DFT results

Formula; Case; Method; Remark; Quadrupole coupling C_Q of ⁷¹Ga [MHz]
low-density non-crystalline InGaZnO4 (mass density 5.53 g/cm³); "Ga atom (bonded to 4 O; 3.87 Å from the defect) at an O vacancy with one H 4.3 Å away (charge +1; as H on metal; the missing O was bonded to 3 Ga and 1 Zn; the metals nearest to the vacant site are Ga at 2.1 Å, Zn at 2.2 Å, Ga at 2.4 Å, Ga at 2.5 Å and Ga at 3.1 Å)"; HSE06 on r2SCAN geometries; "such values missed their lab check; a learned potential made the glass; the structure isn't a minimum in HSE06"; 16.5